Calculated properties

Calculations on a Cl substitutional on O complexed with an Al monovacancy (Cl_O–V_Al) in corundum (Al2O3) (charge +1, spin 1/2, about C1 symmetry, nucleus: O with 4 Al at 1.87 to 2.00 Å, 2.33 Å from the atom with the most spin) with HSE06 hybrid DFT (remark: the ground state is unsure) yield an isotropic ¹⁷O hyperfine coupling a of -15.0 MHz, an axial ¹⁷O hyperfine coupling b (A∥ = a + 2b) of -11.7 MHz, a quadrupole coupling eQVzz/h of ¹⁷O of 2.32 MHz, a field-gradient asymmetry η of 0.52, a net spin on the atom (in its Voronoi cell) of 0.064 electrons and a net s spin on the atom (in its PAW sphere) of 0.002 electrons.
With PBEsol on HSE06 geometries, we obtain for C on O's site next to a vacancy of O in HfO2 (space group Pca21) (charge -1, spin 1/2, on the O site with 3 Hf at a mean 2.10 Å and the O site with 4 Hf at a mean 2.18 Å, about C1 symmetry, nucleus: O with 4 Hf at 2.13 to 2.27 Å, 2.15 Å from the atom with the most spin) (remark: this charge is never the stable one; the electron may be partly the host's own) an isotropic ¹⁷O hyperfine coupling a of -16.2 MHz, an axial ¹⁷O hyperfine coupling b (A∥ = a + 2b) of -2.03 MHz, a quadrupole coupling eQVzz/h of ¹⁷O of -1.12 MHz and a net spin on the atom (in its Voronoi cell) of 0.016 electrons.
Calculations on a Sn substitutional on Ga complexed with interstitial O (Sn_Ga–O_i) in InGaZnO4 (indium gallium zinc oxide) (space group P2/m, monoclinic) (Ga and Zn ordered in rows, charge 0, spin 1/2, about C1 symmetry, nucleus: O with 2 Zn at 1.98 Å, 1 O at 2.14 Å, 1 Ga at 2.21 Å and 1 Sn at 2.21 Å, part of the defect, 2.14 Å from the atom with the most spin) with r²SCAN on HSE06 geometries (remark: this charge is never the stable one; in a test radical the isotropic part was over 25% off the all-electron value) yield an isotropic ¹⁷O hyperfine coupling a of -83.8 MHz and an axial ¹⁷O hyperfine coupling b (A∥ = a + 2b) of -61.4 MHz.
Calculations on a Cu substitutional on Hf (Cu_Hf) in HfZrO4 (hafnium zirconium oxide) (space group Pc, monoclinic) (polar orthorhombic phase, Hf and Zr in alternate (001) planes, charge +2, spin 3/2, about C1 symmetry, nucleus: O with 1 Zr at 2.22 Å, 1 Hf at 2.25 Å and 1 O at 2.50 Å, with the most spin) with PBEsol on HSE06 geometries (remark: a lower, rearranged state exists) yield an isotropic ¹⁷O hyperfine coupling a of -11.4 MHz, an axial ¹⁷O hyperfine coupling b (A∥ = a + 2b) of -34.1 MHz, a quadrupole coupling eQVzz/h of ¹⁷O of -11.7 MHz and a net spin on the atom (in its Voronoi cell) of 0.794 electrons.
With r²SCAN on HSE06 geometries, we obtain for a Be substitutional on Si (Be_Si) in alpha-quartz SiO2 (space group P3_221, trigonal) (charge -1, spin 1/2, about C1 symmetry, nucleus: O with 1 Si at 1.61 Å and 1 Be at 1.65 Å, with the most spin) (remark: in a test radical the isotropic part was over 25% off the all-electron value) an isotropic ¹⁷O hyperfine coupling a of -64.3 MHz and an axial ¹⁷O hyperfine coupling b (A∥ = a + 2b) of -75.8 MHz.
Calculations on a C substitutional on O complexed with an O monovacancy (C_O–V_O) in monoclinic ZrO2 (charge +1, spin 1/2, on the O site with 4 Zr at a mean 2.21 Å and the O site with 3 Zr at a mean 2.09 Å, about C1 symmetry, nucleus: O with 4 Zr at 2.14 to 2.34 Å, 2.67 Å from the atom with the most spin) with PBEsol on HSE06 geometries (remark: this charge is never the stable one) yield an isotropic ¹⁷O hyperfine coupling a of -22.7 MHz, an axial ¹⁷O hyperfine coupling b (A∥ = a + 2b) of -11.3 MHz, a quadrupole coupling eQVzz/h of ¹⁷O of -1.02 MHz and a net spin on the atom (in its Voronoi cell) of 0.075 electrons.